Computed values

crystal, system, functional, remark, result
amorphous InGaZnO4 (a-InGaZnO4), "O atom (bonded to 2 Ga and 1 Zn; 2.96 Å from the defect) at an O vacancy holding one H (charge -1; as H on metal; the missing O was bonded to 1 Ga and 2 Zn; nearest metals Zn at 1.9 Å, Ga at 2.0 Å, Zn at 2.1 Å, Ga at 2.6 Å and Zn at 2.9 Å)", HSE06 on r²SCAN geometries, "such values missed their lab check; a learned potential made the glass; metals trap two of the electrons, and in HSE06 such forms are almost never as stable as charge +1; includes a lasting rearrangement of the glass", ¹⁷O quadrupolar coupling constant C_Q 5.14 MHz
amorphous oxide of In and Zn in the atomic ratio 1:1, "O atom (bonded to 2 In and 2 Zn at 2.02 to 2.20 Å) (the higher in coupling of 2 such), defect-free, quenched sample 1", HSE06 on r²SCAN geometries, such values missed their lab check; a learned potential made the glass, ¹⁷O quadrupolar coupling constant C_Q -2.30 MHz
amorphous oxide of In and Zn in the atomic ratio 1:3, "O atom (bonded to 2 In and 2 Zn; 3.79 Å from the defect) at interstitial H (charge +1; as a hydroxyl; nearest metals Zn at 2.2 Å, Zn at 2.3 Å, In at 2.7 Å, In at 2.8 Å and Zn at 2.9 Å)", HSE06 on r²SCAN geometries, such values missed their lab check; a learned potential made the glass, ¹⁷O quadrupolar coupling constant C_Q 3.44 MHz
amorphous 3:1:1 indium-gallium-zinc oxide, "O atom (bonded to 2 In and 1 Ga; 2.62 Å from the defect) at interstitial H (charge -1; as H on metal; nearest metals In at 1.8 Å, In at 2.2 Å, Ga at 2.6 Å, In at 2.8 Å and In at 3.4 Å)", HSE06 on r²SCAN geometries, such values missed their lab check; a learned potential made the glass; usually not the lowest form at this charge; includes a lasting rearrangement of the glass, ¹⁷O quadrupolar coupling constant C_Q 5.76 MHz
amorphous 10:1:1 indium-gallium-zinc oxide, "O atom (bonded to 4 In at 2.09 to 2.25 Å), defect-free, quenched sample 3", r²SCAN with semicore states, such values missed their lab check; a learned potential made the glass, ¹⁷O quadrupolar coupling constant C_Q -2.81 MHz
amorphous Ga2O3 (a-Ga2O3), "O atom (bonded to 3 Ga at 1.91 to 1.93 Å), defect-free, quenched sample 4", HSE06 on r²SCAN geometries, such values missed their lab check; a learned potential made the glass, ¹⁷O quadrupolar coupling constant C_Q 3.75 MHz
amorphous oxide of In and Zn in the atomic ratio 2:1, "O atom (bonded to 1 In and 3 Zn at 1.95 to 2.29 Å), defect-free, quenched sample 2", r²SCAN with semicore states, such values missed their lab check; a learned potential made the glass, ¹⁷O quadrupolar coupling constant C_Q -2.55 MHz
amorphous 1:1:2 indium-gallium-zinc oxide, "O atom (bonded to 3 In and 1 Ga; 3.39 Å from the defect) at interstitial H (charge +1; as a hydroxyl; nearest metals Zn at 2.3 Å, In at 2.6 Å, In at 2.8 Å, Ga at 2.8 Å and Zn at 3.3 Å)", r²SCAN, such values missed their lab check; a learned potential made the glass, ¹⁷O quadrupolar coupling constant C_Q 1.70 MHz; asymmetry ηQ of the quadrupole coupling tensor 0.58
amorphous 5:1:6 indium-gallium-zinc oxide, "O atom (bonded to 1 In and 2 Zn at 2.00 to 2.10 Å), defect-free, quenched sample 2", r²SCAN with semicore states, such values missed their lab check; a learned potential made the glass, ¹⁷O quadrupolar coupling constant C_Q 3.39 MHz
amorphous 2:1:2 indium-gallium-zinc oxide, "O atom (bonded to 2 Ga and 1 Zn; 3.09 Å from the defect) at interstitial H (charge -1; as a hydroxyl; nearest metals Zn at 2.5 Å, In at 2.7 Å, Ga at 2.7 Å, Ga at 2.9 Å and Ga at 3.0 Å)", r²SCAN, "such values missed their lab check; a learned potential made the glass; it may ionize in a larger cell; metals trap two of the electrons, and in HSE06 such forms are almost never as stable as charge +1; includes a lasting rearrangement of the glass", ¹⁷O quadrupolar coupling constant C_Q 4.60 MHz; asymmetry ηQ of the quadrupole coupling tensor 0.46
amorphous 1:3:6 indium-gallium-zinc oxide, "O atom (bonded to 1 In, 1 Ga and 1 Zn at 1.82 to 2.08 Å), defect-free, quenched sample 2", r²SCAN with semicore states, such values missed their lab check; a learned potential made the glass, ¹⁷O quadrupolar coupling constant C_Q 5.27 MHz
amorphous oxide of In and Zn in the atomic ratio 5:1, "O atom (bonded to 3 In and 1 Zn; 2.61 Å from the defect) at an O vacancy holding two H (charge 0; as two H on metals; the missing O was bonded to 3 In; nearest metals In at 2.0 Å, In at 2.1 Å, In at 2.3 Å, In at 2.8 Å and In at 3.3 Å)", HSE06 on r²SCAN geometries, such values missed their lab check; a learned potential made the glass, ¹⁷O quadrupolar coupling constant C_Q 2.53 MHz
amorphous oxide of In and Zn in the atomic ratio 1:5, "O atom (neighbours Zn at 1.95 Å (which has 4 O), Zn at 1.96 Å (4 O), Zn at 2.00 Å (2 O), Zn at 2.24 Å (5 O); 3.77 Å from the defect) at an O vacancy holding one H (charge -1; as H on metal; the missing O was bonded to 4 Zn; nearest metals Zn at 1.8 Å, Zn at 1.9 Å, Zn at 2.2 Å, Zn at 2.8 Å and Zn at 3.4 Å)", r²SCAN, "such values missed their lab check; a learned potential made the glass; it may ionize in a larger cell; metals trap two of the electrons, and in HSE06 such forms are almost never as stable as charge +1; the sign means little, as η is near 1", ¹⁷O quadrupolar coupling constant C_Q -3.34 MHz; asymmetry ηQ of the quadrupole coupling tensor 0.89
amorphous In2O3, "O atom (bonded to 3 In at 2.06 to 2.11 Å), defect-free, quenched sample 4", HSE06 on r²SCAN geometries, such values missed their lab check; a learned potential made the glass, ¹⁷O quadrupolar coupling constant C_Q 6.36 MHz
amorphous 5:1:3 indium-gallium-zinc oxide, "O atom (bonded to 4 In at 2.14 to 2.45 Å), defect-free, quenched sample 4", HSE06 on r²SCAN geometries, "such values missed their lab check; a learned potential made the glass; the sign means little, as η is near 1", ¹⁷O quadrupolar coupling constant C_Q 2.62 MHz
amorphous 1:3:2 indium-gallium-zinc oxide, "O atom (bonded to 2 Ga and 1 Zn; 2.67 Å from the defect) at interstitial H (charge -1; as a hydroxyl; nearest metals Zn at 2.4 Å, Zn at 2.5 Å, Zn at 2.8 Å, In at 2.9 Å and Ga at 2.9 Å)", r²SCAN, "such values missed their lab check; a learned potential made the glass; metals trap two of the electrons, and in HSE06 such forms are almost never as stable as charge +1", ¹⁷O quadrupolar coupling constant C_Q 5.21 MHz; asymmetry ηQ of the quadrupole coupling tensor 0.88
amorphous 4:2:3 indium-gallium-zinc oxide, "O atom (neighbours Ga at 1.81 Å (which has 4 O), Zn at 1.92 Å (4 O), In at 2.23 Å (5 O); 3.45 Å from the defect) at an O vacancy (charge 0; the missing O was bonded to 2 In and 2 Zn; nearest metals In at 1.7 Å, In at 2.2 Å, Zn at 2.2 Å, Zn at 2.6 Å and In at 3.4 Å)", HSE06 on r²SCAN geometries, such values missed their lab check; a learned potential made the glass, ¹⁷O quadrupolar coupling constant C_Q 5.39 MHz; asymmetry ηQ of the quadrupole coupling tensor 0.15
amorphous In-Ga-Zn oxide (In:Ga:Zn = 3:1:2), "O atom (of a hydroxyl; neighbours In at 2.27 Å (which has 6 O), In at 2.30 Å (5 O), In at 2.32 Å (6 O); H at 0.977 Å; 0.98 Å from the defect) at interstitial H (charge -1; as a hydroxyl; nearest metals In at 2.3 Å, In at 2.4 Å, In at 2.4 Å, In at 2.8 Å and In at 2.9 Å)", LAK on r²SCAN geometries, "such values missed their lab check; a learned potential made the glass; it may ionize in a larger cell; metals trap two of the electrons, and in HSE06 such forms are almost never as stable as charge +1", ¹⁷O quadrupolar coupling constant C_Q -6.27 MHz; asymmetry ηQ of the quadrupole coupling tensor 0.10
amorphous In-Ga oxide (In:Ga = 1:5), "O atom (bonded to 3 In and 1 Ga; 3.97 Å from the defect) at an O vacancy holding one H (charge -1; as H on metal; the missing O was bonded to 1 In and 2 Ga; nearest metals Ga at 1.9 Å, In at 2.0 Å, Ga at 2.4 Å, Ga at 3.4 Å and Ga at 3.6 Å)", r²SCAN, "such values missed their lab check; a learned potential made the glass; metals trap two of the electrons, and in HSE06 such forms are almost never as stable as charge +1", ¹⁷O quadrupolar coupling constant C_Q 2.32 MHz; asymmetry ηQ of the quadrupole coupling tensor 0.63
amorphous 3:2:1 indium-gallium-zinc oxide, "O atom (bonded to 2 In and 1 Ga at 1.85 to 2.12 Å), defect-free, quenched sample 1", r²SCAN, such values missed their lab check; a learned potential made the glass, ¹⁷O quadrupolar coupling constant C_Q 5.25 MHz; asymmetry ηQ of the quadrupole coupling tensor 0.23
amorphous 2:2:1 indium-gallium-zinc oxide, "O atom (bonded to 4 In at 2.13 to 2.34 Å), defect-free, quenched sample 7", LAK on r²SCAN geometries, such values missed their lab check; a learned potential made the glass, ¹⁷O quadrupolar coupling constant C_Q -2.51 MHz
amorphous In-Ga-Zn oxide (In:Ga:Zn = 2:1:1), "O atom (bonded to 1 In and 2 Ga; 2.64 Å from the defect) at interstitial H (charge -1; as a hydroxyl; nearest metals Ga at 2.5 Å, Ga at 2.6 Å, In at 2.7 Å, In at 2.7 Å and In at 2.8 Å)", HSE06 on r²SCAN geometries, "such values missed their lab check; a learned potential made the glass; metals trap two of the electrons, and in HSE06 such forms are almost never as stable as charge +1; includes a lasting rearrangement of the glass", ¹⁷O quadrupolar coupling constant C_Q 4.83 MHz
amorphous 4:1:1 indium-gallium-zinc oxide, "O atom (bonded to 2 In and 1 Zn; 2.40 Å from the defect) at interstitial H (charge -1; as H on metal; nearest metals In at 1.9 Å, In at 2.2 Å, In at 2.5 Å, In at 2.6 Å and Zn at 3.2 Å)", LAK on r²SCAN geometries, such values missed their lab check; a learned potential made the glass; usually not the lowest form at this charge; includes a lasting rearrangement of the glass, ¹⁷O quadrupolar coupling constant C_Q 3.57 MHz
amorphous 1:1:4 indium-gallium-zinc oxide, "O atom (bonded to 1 In and 3 Zn at 1.98 to 2.27 Å), defect-free, quenched sample 4", r²SCAN with semicore states, "such values missed their lab check; a learned potential made the glass; the sign means little, as η is near 1", ¹⁷O quadrupolar coupling constant C_Q -2.10 MHz
amorphous oxide of In and Ga in the atomic ratio 1:2, "O atom (bonded to 1 In and 2 Ga at 1.85 to 2.23 Å), defect-free, quenched sample 2", r²SCAN with semicore states, such values missed their lab check; a learned potential made the glass, ¹⁷O quadrupolar coupling constant C_Q 6.43 MHz